Simulation summary

dissociation of adsorbed SiHCl$_{3}$ into adsorbed SiHCl$_{2}$ and adsorbed Cl on the Si-terminated (10-12) surface of NbSi$_{2}$ precovered with 9.1 Cl per nm², A = 1.53 nm²
functional: rev-vdW-DF2
remark: this method missed its lab check on clean surfaces' barriers; the layer has a lower arrangement that the search missed; the surface itself rearranges; counts from the reactant's rearranged layer; the top may be too high, as its layer is in a higher form than the reactant's; the search may have missed a lower arrangement of the layer; may include a further rebuilding of the surface; the clean surface's value is doubtful; it binds differently on the clean surface
change in transition-state energy from the clean surface, with both energies relative to the gas: 2.16 eV

OH⁻-induced Si–O bond scission in Si(CH$_{3}$)(OH)$_{2}$–OSiH$_{3}$ (low-k OSG cluster model) in aqueous solution, 2 added explicit waters, c(etchant) = 1 mol/L, along the associative path
functional: r2SCAN-D4/SMD//B3LYP-D4
remark: this method missed its lab check; the change with temperature is unreliable
log10 of the pseudo-first-order Eyring rate constant per bond in s⁻¹ at 80 °C and 1 mol/L etchant: 4.7

wurtzite AlN (P63mc), Ca on Al's site next to Li on Al's site, charge -2, spin 1/2, about Cs symmetry, nucleus: N with 2 Al at 1.83 Å, 1 Li at 2.07 Å and 1 Ca at 2.16 Å, with the most spin
functional: HSE06
¹⁴N principal hyperfine coupling constant (smallest in magnitude): -12.7 MHz
nitrogen-14 hyperfine interaction tensor eigenvalue with the middle absolute value: -13.4 MHz
largest-magnitude principal value of the ¹⁴N hyperfine tensor: 96.1 MHz
core spin-polarisation contribution to the ¹⁴N Fermi contact term: -35.8 MHz

amorphous oxide of Ga and Zn in the atomic ratio 1:1, O atom (bonded to 2 Ga and 1 Zn; 3.23 Å from the defect) at an O vacancy holding one H (charge +1; as H on metal; the missing O was bonded to 3 Ga; nearest metals Ga at 1.9 Å, Ga at 2.4 Å, Ga at 2.8 Å, Zn at 2.9 Å and Zn at 3.4 Å)
functional: r²SCAN
remark: such values missed their lab check; a learned potential made the glass
¹⁷O quadrupole coupling constant (C_Q): -3.22 MHz
quadrupole asymmetry parameter η: 0.21

H_i in a-In-Ga-O (In:Ga = 3:1), charge: -1, H–Ga bond: 1.60 Å, nearest O to H: 2.34 Å
functional: r²SCAN
remark: a learned potential made the glass; this method's wavenumbers just missed their lab check
wavenumber of the stiffest harmonic H mode: 1786 cm⁻¹

amorphous In-Ga-Zn-O (In:Ga:Zn = 3:1:1), O atom (of a hydroxyl; neighbours In at 2.17 Å (which has 6 O), In at 2.23 Å (5 O); H at 0.986 Å; 0.99 Å from the defect) at interstitial H (charge -1; as a hydroxyl; nearest metals In at 2.7 Å, In at 2.7 Å, In at 2.7 Å, In at 2.8 Å and Ga at 3.1 Å)
functional: r²SCAN
remark: such values missed their lab check; a learned potential made the glass; metals trap two of the electrons, and in HSE06 such forms are almost never as stable as charge +1; includes a lasting rearrangement of the glass
¹⁷O quadrupole coupling constant (C_Q): -5.29 MHz
quadrupole asymmetry parameter η: 0.86

amorphous In-Ga-Zn-O (In:Ga:Zn = 1:4:1), O atom (bonded to 3 Ga; 3.95 Å from the defect) at interstitial H (charge -1; as a hydroxyl; nearest metals Zn at 2.4 Å, Ga at 2.5 Å, In at 2.6 Å, Zn at 2.7 Å and Zn at 2.7 Å)
functional: LAK on r2SCAN geometries
remark: such values missed their lab check; a learned potential made the glass; it may ionize in a larger cell; metals trap two of the electrons, and in HSE06 such forms are almost never as stable as charge +1
¹⁷O quadrupole coupling constant (C_Q): 4.02 MHz

Sc-doped anatase TiO$_{2}$ with 1 Sc on the Ti sublattice and 1 Li at interstitial sites per 16 f.u., lowest-energy configuration found, zero stress, space group Pmm2
functional: r2SCAN+rVV10
remark: not checked against measurements
effective number of nearest neighbors around Ti: 5.9
maximum displacement of titanium atoms from their ideal sites: 0.06 Å
maximum displacement of oxygen atoms from their ideal sites: 0.21 Å
mean distance between lithium and its coordinating neighbours: 1.922 Å
shortest Li bond length: 1.896 Å
effective number of nearest neighbors around Li: 4.3